α-Al2O3, Ge substitutional on Al complexed with a Hf substitutional on Al (Ge_{Al}–Hf_{Al}), charge -1, spin 1/2, about C3 symmetry, nucleus: O with 2 Al at 1.78 to 1.79 Å and 1 Hf at 2.00 Å, 2.66 Å from the atom with the most spin, mean of 3 alike
functional: r2SCAN on HSE06 geometries
quadrupole coupling eQVzz/h of ¹⁷O: -3.48 MHz
net spin on the atom (in its Voronoi cell): 0.023 electrons

monoclinic HfO2 in P21/c, Sc on Hf's site next to Sn on Hf's site, charge 0, spin 1/2, about C1 symmetry, nucleus: O with 3 Hf at 2.04 to 2.19 Å, 2.69 Å from the atom with the most spin
functional: r2SCAN on HSE06 geometries
remark: the sign means little, as η is near 1
quadrupole coupling eQVzz/h of ¹⁷O: -1.59 MHz